NbC(001) with a Pb(111) overlayer by r2SCAN+rVV10 → work of interfacial separation per unit area 1.02 J/m2, min(W$_{sep}$, 2γ_metal) 0.93 J/m2, wetting angle θ 0 °, metal–substrate distance 2.74 angstrom
Ru$_{3}$V/amorphous ZrO$_{2}$ stack by r2SCAN with HSE06 band edges (remark: a learned potential made the glass; doubtful) → hole injection barrier 3.636 eV
Hf-terminated SrHfO$_{3}$(010) with a Ti(0001) overlayer by r2SCAN+rVV10 with HSE06 band edges → electron injection barrier 1.64 eV
P-3m1 Ta2C(01-11) on P42/mnm ZnF2(101) by r2SCAN+rVV10 with HSE06 band edges (remark: this method failed a lab check: a barrier's change between two metals on one substrate) → electron injection barrier 1.78 eV, hole injection barrier 4.37 eV